DFT results

[PET-OMat-S (machine-learned potential)] CaLa₂Ru (space group P4/mmm): c44 = 10.16 GPa, Poisson's ratio (Hill) = 0.369, vL (polycrystal) = 2.879 km/s, transverse acoustic velocity vT in polycrystalline form = 1.313 km/s, ΘD (elastic) = 138.3 K
[PET-OMAD-S (machine-learned potential)] Al₄C₂SSe (space group I-4): c44 = 89.47 GPa, Poisson's ratio (Hill) = 0.257, vL (polycrystal) = 7.774 km/s, transverse acoustic velocity vT in polycrystalline form = 4.445 km/s, ΘD (elastic) = 586.1 K
[rVV10] Sn₂ScSbS₅ (space group R3m): c44 = 12.32 GPa, Poisson's ratio (Hill) = 0.303
[MACE-MPA-0 (machine-learned potential)] V4In3 (space group P6/mmm) (remark: not the ground state): c44 = 25.67 GPa, Poisson's ratio (Hill) = 0.346, vL (polycrystal) = 4.219 km/s, transverse acoustic velocity vT in polycrystalline form = 2.045 km/s, ΘD (elastic) = 259.1 K
[DFT-PBEsol] La₂CdSi (space group Fm-3m): c44 = 34.77 GPa, direction-averaged ωp = 3.613 eV, direction-averaged ρλ = 19.14 10⁻¹⁶ Ω m², Poisson's ratio (Hill) = 0.333, vL (polycrystal) = 3.726 km/s, transverse acoustic velocity vT in polycrystalline form = 1.864 km/s
[PET-OMat-S (machine-learned potential)] LaRh₃Al₂ (space group P6/mmm): c44 = 63.13 GPa, Poisson's ratio (Hill) = 0.280, vL (polycrystal) = 5.321 km/s, transverse acoustic velocity vT in polycrystalline form = 2.940 km/s, ΘD (elastic) = 373.9 K
[MACE-MPA-0 (machine-learned potential)] CdAl₄P₄Se (space group R3m): c44 = 27.77 GPa, Poisson's ratio (Hill) = 0.317, vL (polycrystal) = 6.357 km/s, transverse acoustic velocity vT in polycrystalline form = 3.291 km/s, ΘD (elastic) = 390.6 K
[SevenNet-l3i5 (machine-learned potential)] VTiCN (space group I4₁md): c44 = 90.93 GPa, Poisson's ratio (Hill) = 0.295, vL (polycrystal) = 8.780 km/s, transverse acoustic velocity vT in polycrystalline form = 4.733 km/s, ΘD (elastic) = 744.7 K